With hybrid DFT (HSE06), we obtain for the Ir_i defect in alpha-quartz SiO2 (space group P3_221) (net spin 0 μB at charge -1 and 1 μB at charge -2, in a metastable form at charge -2) (remark: such energies were too low in their lab check) a vertical photoionization energy (electron release from charge -2) of 1.67 eV and a vertical emission energy if radiative (hole capture at charge -2) of 6.16 eV.
Calculations on Ce-doped polar orthorhombic Hf0.5Zr0.5O2 (Pca2₁) with Ce on 12.5% of cation sites ((001) film at 0% biaxial strain, one quasi-random Hf14Zr14Ce4O64 cell) with HSE06 on r2SCAN+rVV10 geometries (remark: not checked against measurements) yield a calculated band gap (counting any defect levels) of 3.88 eV.
With RPBE ΔSCF on r2SCAN+rVV10 geometries, we obtain for a C atom (bonded to 3 H and C) of intact adsorbed acetic acid on Ir(111), with a quarter layer of O in fcc hollows (2×2) (coverage 0.98 per nm²) (remark: at best metastable, as a reacted form is lower; the hole is probably overscreened in this small cell) a core-level C 1s binding energy (from the Fermi level, calibrated to one measured line) of 285.56 eV.
With r2SCAN+rVV10, we obtain for polar orthorhombic (Pca21) HfO2 with Al on 12.5% of the cation sites and compensating vacancies on 3.12% of the O sites (stress-free, one quasi-random Hf28Al4O62 cell, single domain, axis 1 the long one and 3 along the polarization as counted from fluorite) (remark: not checked against measurements; a more distorted form of the stress-free polar phase is lower) an elastic constant C11 of 266 GPa, an elastic constant C22 of 369 GPa, an elastic constant C33 of 348 GPa, an elastic constant C23 of 117 GPa, an elastic constant C13 of 61 GPa and an elastic constant C12 of 107 GPa.